DFT results

r2SCAN gives Sb migration by the vacancy mechanism in TiSi (Pnma) (on Si's site, paired with a vacancy of Si, axes b < c < a) (remark: this method missed its lab check) an Ea for diffusion at constant cv of 2.85 eV.
r2SCAN gives copper diffusion via vacancies in NbSi2 (P6222) (substituting for Nb, as a complex with a vacant Nb site) (remark: this method missed its lab check; an upper bound) an Ea for diffusion at constant cv of 4.34 eV.